{"formula": "Sr₂Pt(OH)₈", "sg": "P2₁/c", "xc": "r2SCAN", "highest longitudinal-optic (LO) polar mode frequency [cm^-1]": 3762}